First-principles data

We ran PBEsol on V2CSb (P6_3/mmc) (+3% biaxial strain in the (0001) plane) and found that its volume is 13.7 Å³ per atom.